Task: estimate the PBEsol + defect scattering theory result for Ta vacancy in Ta2Si (I4/mcm) (remark: not checked against measurements; spin-orbit coupling would change it).
Answer: Tr(Δρ0)/(3c) (c → 0) 57.4 μΩ cm per at.%

Task: estimate the r²SCAN + defect scattering theory result for chlorine displaced off-center from the aluminum lattice site in Al3 Cu2 (P3̄m1, #164) (2d Wyckoff site of Al) (remark: not checked against measurements).
Answer: Tr(Δρ0)/(3c) (c → 0) 30.4 μΩ cm per at.%, a-axis residual resistivity per atomic percent in the dilute limit 28.7 μΩ cm per at.% and dilute-limit defect resistivity per at.% for current along c 33.9 μΩ cm per at.%